Calculated properties

At the r2SCAN meta-GGA level, monoclinic NaGaH3 (C2/m) shows a magnetic moment of 0.00 μB/atom. At the a test of r²SCAN+rVV10's magnetic order (no splitting calculated) level, monoclinic VPO4·H2O (C2/c) shows a mean altermagnetic splitting in HSE06 of 0.000 eV.